compound  space group  method  NN Cr–O separation [Å]  NN Bi–O separation [Å]  NN Rb–O separation [Å]
RbBiCr4O14  P21/c  r2SCAN  1.57  2.35  3.01